compound	symmetry	method	remark	formation energy [eV/atom]	observed
TiAuIn2	#123	r2SCAN	-	-0.28	-
Zn3Te2O	#36	r2SCAN	-	-0.79	-
Mn4S3Se	#8	r²SCAN+rVV10	not the ground state	-1.03	-
SrCaNI	P-3m1	r²SCAN+rVV10+SOC	-	-1.47	-
Sc4PAsBiSb	#10	vdW-DF-cx	-	-1.19	-
Ag3AlGa2Se6	#5	SevenNet-0 (machine-learned potential)	-	-0.50	-
Mg2AlGaAs2O2	Pc	PBEsol	-	-1.36	-
Rb2NbSeBr3F2	Fmm2	r2SCAN	-	-2.11	-
HfMoTiN3	P-3m1	HSE06	-	-1.19	-
Ca2SrZr2O7	#139	PBEsol	doubtful: two programs disagree under PBEsol	-3.21	-
Ga3ScO6	#148	r²SCAN+D3(BJ)-ATM	-	-2.41	-
Sr5Se2S2Te	#8	r2SCAN	-	-2.32	-
Ag2CdSiS2Se2	#42	PBEsol	-	-0.39	-
BeCd3S4	#215	WC	doubtful: it includes the strain energy of another functional's geometry	-0.71	-
Be2Hg5Te7	#160	PET-OMat-S (machine-learned potential)	-	-0.14	-
Y2C electride	R-3m	WC	doubtful: it includes the strain energy of another functional's geometry	-0.35	-
CdSbCl	P21/m	SCAN+rVV10	-	-0.64	-
HgGe2ZnTe4	#12	r2SCAN	-	-0.07	-
Cu2HgTiSe2Te2	Fmm2	AM05	doubtful: it includes the strain energy of another functional's geometry	-0.31	-
Zr5GeTa2C2	#139	r2SCAN	-	-0.05	-
LaRhSi	#129	HSE06	doubtful: it relaxed to a cell whose proportions differ from the given one's by over 8%	-1.15	-
cadmium diarsenide	#33	optB86b-vdW	doubtful: it includes the strain energy of another functional's geometry	0.00	CdAs2 (I4122): formation enthalpy = -17.6 kJ/mol (298.15 K)
Zr2GeSiO8	#12	PBEsol	-	-2.72	-
YTaN2O	Pmc21	WC	-	-2.06	-
CuInW2O8	#15	r²SCAN+D3(BJ)	-	-2.01	-
CsRbGeBr4	#107	PBEsol	-	-1.42	-
Pt5SiAs	P4/mmm	HSE06	-	-0.39	-
Mg2ZrRh4Ge	#123	rVV10	-	-0.69	-
Ni2CuIn3	#164	PET-OMat-S (machine-learned potential)	-	-0.02	-
Ti2MoGe2	#12	PET-MAD-S 1.6 (machine-learned potential)	-	-0.25	-
Lu3AsS2	#164	BEEF-vdW	-	-1.69	-
Cu2HgGeS2Se2	#42	r2SCAN	-	-0.34	-